Formula & Symmetry & Case & Method & Remark & Result \\
\hline
triclinic Ag3Al5 intermetallic & P1 & neutral V(Al) (site 5 of 5), silver-rich, 32 atoms/cell & PET-OMat-S (machine-learned potential) & - & formation energy E_f 0.64 eV \\
Ti2Pt9Ge & P4/mmm & neutral Pt vacancy (site 1 of 4), 24-atom cell & PBEsol & doubtful: the average over energy may be far from the value at the Fermi level itself, and can even change the other way & electronic density of states near the Fermi level (within about 0.4 eV) 0.514 states/eV per atom \\
MnFeGa12 & Amm2 & - & HSE06 & - & electronic density of states near the Fermi level (within about 0.4 eV) 0.233 states/eV per atom \\
HfTi3Pt6Ni6 & Fmm2 & - & r2SCAN & - & ρ 14.07 g/cc; mean nearest-neighbor separation 2.621 Å; lattice parameter along the a axis 7.506 Å; lattice parameter b 7.656 Å; cell parameter along the c axis 15.16 Å; mean separation ⟨d⟩ between titanium and its 12 closest neighbors 2.671 Å \\
TlNi3O6 & C2/m & (010) surface, 8.4 Å film & r2SCAN & - & ionization energy 5.77 eV \\
tetragonal VCo8 intermetallic & I4/mmm & neutral H(i), vanadium-rich, 27 atoms/cell & MACE-MPA-0 (machine-learned potential) & - & formation energy E_f -0.05 eV \\
SiSe & Cmc21 & sheet, 1 layer & r²SCAN+D3(BJ) & - & hole eff. mass (directional harmonic avg.) 0.985 mₑ \\
Pb3Sn3S2Se4 & P-3m1 & (10-10) surface, 3.6 Å film & HISS & doubtful: it includes the strain energy of another functional's geometry & surface energy per unit area 0.40 J/m² \\
MoPd7 & I4/mmm & - & MEAM (force field) & - & volume 14.8 Å³/atom \\
rhombohedral lithium vanadium selenide LiVSe2 & R3m & (11-20) surface, 16.8 Å thick layer & r2SCAN & - & calculated electronic band gap 0.33 eV \\
monoclinic copper vanadium oxide CuVO3 & Cm & - & HSE06 & doubtful: it includes the strain energy of another functional's geometry & E_f -1.76 eV/atom \\
TiIrRhIn & I-4m2 & Mo substituting for Ti, 1 in 8 & HSE06 & doubtful & total spin magnetic moment of the cell 1.214 μ_B \\
hexagonal yttrium nickel phosphide Y2Ni12P7 & P-6 & Cl(P) (3-fold site), 1 out of 14 & PBEsol & - & substitution energy 1.47 eV \\
monoclinic Rb2ZnAsH & P21/m & Ga(Zn), 1 out of 6 & evGW@r²SCAN & - & calculated largest spacing between adjacent energy levels near the Fermi level 1.837 eV; calculated occupied-unoccupied gap 1.837 eV \\
cubic ScRu2Bi intermetallic & Fm-3m & (110) surface, 6.8 Å thick layer & HSE12s+SOC & doubtful: it includes the strain energy of another functional's geometry & surface energy per unit area 1.77 J/m² \\
rhombohedral Ga2Al5P4As3 & R3m & N(P) (site 3 of 4), 1 out of 16 & PBEsol & - & calculated largest spacing between adjacent energy levels near the Fermi level 0.393 eV; calculated occupied-unoccupied gap 0.393 eV \\
Mg3N2 & Ia-3 & Ga substituting for Mg, 1 in 24 & r2SCAN & - & lattice parameter along the a axis 9.932 Å; average distance from the impurity site to the 4 nearest atoms 2.052 Å; relative change in mean atomic volume 0.452 % \\
monoclinic barium bismuth sulfide Ba4Bi2S & C2/m & (100) surface, 12.3 Å thick layer & HISS+SOC & - & electron affinity (EA) 1.95 eV \\
tetragonal CaAg3In intermetallic & I4mm & (100) surface, 8.2 Å thick layer & HSE06 & - & calculated electronic band gap 0.00 eV \\
Pu & Fddd & (110) surface, 10.3 Å film & r²SCAN+SOC & doubtful: it includes the strain energy of another functional's geometry & surface energy per unit area 1.67 J/m² \\
orthorhombic scandium aluminum titanium oxide ScAlTiO5 & Cmc21 & N(O) (site 4 of 5), 1 out of 30 & PBEsol & - & substitution energy 5.44 eV \\
Rh2O3(II)-type Al2O3 & - & Mo(Al), 12.5% Mo-doped & PBEsol & - & total spin magnetic moment of the cell 3 μ_B \\
monoclinic Nb4NiPt intermetallic & P2/m & - & PBEsol & - & volume 15.8 Å³/atom \\
monoclinic Hf2Ta2Se2Te5S & Cm & - & r²SCAN+rVV10 & doubtful: the cells may differ in a second way, such as a distortion that only some of them made, so their differences needn't come from the stated change & volume 26.8 Å³/atom \\
monoclinic lithium iron aluminum oxide LiFeAl2O6 & C2/m & - & GW (G0W0@r²SCAN) & not the ground state & calculated electronic band gap 2.71 eV \\
orthorhombic PdCu5Zn6 intermetallic & Cmmm & (010) surface, 17.2 Å thick layer & HSE06 & doubtful: it includes the strain energy of another functional's geometry & surface energy per unit area 1.29 J/m² \\
tetragonal ordered W1.5Mo0.5Cr & P4/mmm & (101) surface, 5.8 Å thick layer & PBEsol & - & electronic density of states near the Fermi level (within about 0.2 eV) 1.105 states/eV per atom; electron spin polarization in an energy window around E_F 8.29 %; largest atomic spin magnetic moment 1.817 μ_B \\
CdHg2SSe2 & Cmc21 & - & PBEsol & - & E_f -0.32 eV/atom \\
rhombohedral copper gallium telluride Cu4GaTe5 & R3m & (11-20) surface, 8.3 Å thick layer & optB88-vdW & doubtful: it includes the strain energy of another functional's geometry & surface energy per unit area 0.44 J/m² \\
tetragonal SrIrBN & P4/nmm & (100) surface, 5.6 Å thick layer & HSE06 & doubtful: it includes the strain energy of another functional's geometry & surface energy per unit area 1.55 J/m² \\
orthorhombic GaB2As2Sb & Imm2 & (100) surface, 5.3 Å thick layer & LDA & - & work function 5.19 eV \\
orthorhombic ordered BaS0.5Te0.5 & Pmmn & - & PET-OMAD-S (machine-learned potential) & - & E_f -1.90 eV/atom \\